ZrTiMoO7 [P21/c] by HSE06 -> calculated lowest direct bandgap 3.97 eV
Cs4Mg3GeI12 [R-3m] by HSE06 -> calculated energy gap 2.7 eV
NiMo2O7 [P-1], (001)-oriented surface by r²SCAN+U+rVV10 -> E_surf 0.3 J m-2
HgMn6O13 [P-1], (001)-oriented surface by r²SCAN+U -> energy of adsorption of H2O at a metal or metalloid ion site -0.98 eV, energy of adsorption of NH3 at a metal or metalloid ion site -1.59 eV, E_ads(H2O) − E_ads(NH3) on a metal or metalloid ion 0.61 eV
SrPt3Al2 [P6/mmm], (20-21)-oriented surface by r2SCAN -> E_vac − E_F 3.7 eV
Y2Ti3O9 [Pnma] by r2SCAN -> shear modulus G 101 GPa, Young's modulus (Y) 256 GPa
Ba3AgPb3 [C2/m] by r2SCAN -> atomic volume 38 Å3/atom
CdZn3In2Al2As4S4 [P1] by G0W0 with spin-orbit coupling -> calculated energy gap 1.9 eV
Sc2Hf3 [Cmcm] by PBEsol -> E_form 0.0 eV per atom
MgPdIn [F-43m] by r2SCAN -> K_0 78 GPa
ordered Ge0.5Si0.5O2 [P3121] by r2SCAN -> atomic volume 13 Å3/atom
Sr5LaV2O7N3 [P21], (100)-oriented surface by r2SCAN -> E_ads of CO (r2SCAN) -1.13 eV, E_ads of H2O (r2SCAN) -1.17 eV, r2SCAN adsorption energy difference (CO minus H2O) 0.03 eV
ordered Ge0.25Si0.75C [Pmn21] by HSE06+D3 -> E_form -0.2 eV per atom
Ni6V2O9 [R-3] by HSE06 (remark: the magnetic order is undecided) -> net spin moment 0.2 μB per atom
ferroelastic tripotassium sodium diselenate by r2SCAN -> net spin moment 0.0 μB per atom
Mo6Ni3GaN2 [C2] by r2SCAN -> atomic volume 12 Å3/atom
CsCuSiTe2S [C2221] by r²SCAN+rVV10 -> calculated lowest direct bandgap 1.95 eV
Pd3Ag [P63/mmc] by r2SCAN (remark: the magnetic order is undecided) -> net spin moment 0.2 μB per atom
NiV2O6 [C2/c] by r²SCAN+U+rVV10 -> shear modulus G 37 GPa, Young's modulus (Y) 90 GPa
Sc2TiWN5H [P1], (2-10) surface by r2SCAN -> E_surf 1.1 J m-2
Os3Ir [P63/mmc], (10-10)-oriented surface by r2SCAN -> E_vac − E_F 5.2 eV
Y3BiO6 [Ia-3] by r2SCAN -> E_form -3.2 eV per atom
La3Cu3Bi4 [I-43d] by HSEsol -> net spin moment 0.0 μB per atom
ScZr3C3O [Amm2], (010)-oriented surface by r2SCAN -> E_surf 1.6 J m-2